Simulation summary

Calculations on SnInCu in #12 with DFT (r2SCAN) yield a calculated band gap E$_g$ of 0.00 eV.
With DFT (r2SCAN), we obtain for GaAc in #63 an actinium electric field gradient (V$_{zz}$) of 2.56 ×10²¹ V/m², an asymmetry parameter of the electric field gradient at Ac of 0.57, a gallium electric field gradient (V$_{zz}$) of -2.50 ×10²¹ V/m², an asymmetry parameter of the electric field gradient at Ga of 0.83, a magnitude of the Ga quadrupole coupling constant of 10.3 MHz and a highest ν$_{NQR}$(Ga) of 5.74 MHz.